DFT results

[r2SCAN+rVV10//rev-vdW-DF2] CH₃O-covered Ir(100), lateral cell area: 1.19 nm² (remark: a forced packing, past saturation): mean formation energy per adsorbate at 10.9 per nm², referenced to CH₄(g), H₂O(g) and H₂(g) = 1.34 eV
[HSE06 at r2SCAN's lattice] hexagonal La2O3 (space group P-3m1), Al on La's site next to Hf on La's site, charge -1, C1 symmetry: average distance between the defect Al atom and 4 neighboring O atoms = 1.790 Å
[HISS] alpha-alumina, Co-for-Al substitution, overall spin moment 2 μB when the defect charge is 0, 3 μB when it is -1, metastable arrangement when it is 0 (remark: a lower electronic state was found; such values missed their lab check): Franck–Condon shift dFC in charge state 0, from the geometry of charge state -1 = 1.46 eV, S (q = 0, from the q = -1 geometry) = 21, 1D effective phonon energy ħΩ, charge 0, 0/-1 CCD = 61 meV, Franck–Condon shift dFC in charge state -1, from the geometry of charge state 0 = 1.55 eV, S (q = -1, from the q = 0 geometry) = 24, 1D effective phonon energy ħΩ, charge -1, 0/-1 CCD = 57 meV
[DFT (r2SCAN)] TaN (tantalum nitride) (space group P6̄m2), (101̄1) surface, WC-type structure, 17.2 Å slab relaxed in a 1×1 surface cell, cleaved between planes 1.59 Å apart, Ta-terminated on one side and N-terminated on the other, on the N-terminated face, for the topmost N atom (remark: r2SCAN probably overstates the clean faces' magnetism): outward displacement from the ideal bulk position = -0.08 Å, in-plane displacement from the bulk position = 0.14 Å, Bader charge = -1.55 e, d_min(N-Ta) = 2.072 Å, atomic magnetic moment = 0.00 μB
[LAK on r2SCAN geometries] Ga-Zn-O in the amorphous phase (Ga:Zn at. ratio 1:1), Ga atom (bonded to 5 O; to 4 O without the defect; 3.38 Å from the defect) at an O vacancy with one H 2.2 Å away (charge -1; as H on metal; the missing O was bonded to 1 Ga and 3 Zn; the metals nearest to the vacant site are Zn at 1.5 Å, Zn at 1.9 Å, Zn at 2.1 Å, Ga at 2.3 Å and Ga at 3.4 Å) (remark: such values missed their lab check; a learned potential made the glass; the structure isn't a minimum in HSE06; metals trap two of the electrons): ⁷¹Ga quadrupole coupling C_Q (eQV_zz/h) = -16.4 MHz
[LAK on r2SCAN geometries] a-InGaZnO (In:Ga:Zn = 2:1:1), O atom (bonded to 1 In, 1 Ga and 1 Zn; 3.88 Å from the defect) at interstitial H (charge +1; as a hydroxyl; nearest metals Ga at 2.4 Å, Ga at 2.6 Å, Ga at 2.8 Å, In at 3.1 Å and Zn at 3.1 Å) (remark: such values missed their lab check; a learned potential made the glass): electric quadrupole coupling constant C_Q of the O-17 nucleus = 4.52 MHz
[ωB97M-V//r2SCAN+rVV10] clean GaP(110) with adsorbed HBr, coverage 0.80 per nm², reacted: split into Br (on Ga) and H (on P), 1 Br-H bond opened (remark: the same calculation in r2SCAN+rVV10 missed its lab check; other products may be lower): energy of reactive adsorption from the gas phase, negative for exothermic adsorption = -1.74 eV
[HSE06+rVV10 on r2SCAN+rVV10 geometries] lone tantalum (Ta) atom on free-standing pristine monolayer 1H-MoS₂, lattice stretched 6% in both in-plane directions (remark: not checked against measurements; the top is a crossing of two electronic states): penetration barrier through the sheet from the most stable site = 2.24 eV